[transition-state theory on HSE06-D3(BJ)//r2SCAN+rVV10] bare amorphous HfO2, tetrakis(dimethylamido)hafnium adsorbed on a full inhibitor layer of (dimethylamino)trimethylsilane (bound by SiMe3(NMe2) → SiC3H9* + C2H6N*; 0.8 per nm²), 1.19 nm² cell (remark: not checked against measurements; one patch of a glass that a learned potential made; with estimated vibrations): Arrhenius activation energy E_a,des for desorption of the intact molecule, T = 250 °C = 2.00 eV, lg(k_des/s⁻¹), molecular desorption, T = 150 °C = 1.8, lg(k_des/s⁻¹), molecular desorption, T = 250 °C = 6.4, lg(k_des/s⁻¹), molecular desorption, T = 350 °C = 9.5